Task: estimate the rev-vdW-DF2//r2SCAN+rVV10 result for the reaction Hf(C2H5)3* + F* + Zn(C2H5)2(g) → Hf(C2H5)4* + ZnF(C2H5)(g) at a top Hf atom (originally bonded to 6 F) on HfF4(100) (1.52 nm² cell) (remark: not checked against measurements).
Answer: reaction energy for uptake of the ligand 2.57 eV

Q: What does r2SCAN give for a complex of magnesium substituting for zinc and a gallium vacancy in IGZO (InGaZnO4) (P2/m) (Ga and Zn ordered in rows, charge -3, atom: O with 1 Ga at 1.79 Å, 1 Zn at 1.88 Å and 1 Mg at 1.99 Å, 2.0 Å from the defect)?
A: The net Bader charge on O in the ground state is -1.33 e and the defect-induced change in the Bader charge on oxygen is -0.03 e.

Task: estimate the r2SCAN result for substitutional Ge on the N site at the (11-20) prismatic stacking fault in aluminum nitride (AlN) (P6_3mc) (1/2[1-101] translation, in the -1 charge state) (remark: not checked against measurements).
Answer: segregation energy at the site closest to the fault plane (negative = bound) -1.250 eV

Task: estimate the HISS result for N_O in amorphous In-Ga-Zn-O (In:Ga:Zn = 1:4:1) (site: O, original bonds: O–Ga 1.81 Å, O–Ga 1.91 Å, O–In 2.12 Å) (remark: a learned potential made the glass; not checked against measurements, and a related check on crystals missed; one site in one model).
Answer: O-vacancy filling reaction energy vs. ½N2 (q_empty = 0, q_filled = -1, EF at CBM, favorable below zero) -1.29 eV and O-vacancy filling reaction energy vs. ½N2 (q_empty = +2, q_filled = -1, EF at CBM, favorable below zero) -0.97 eV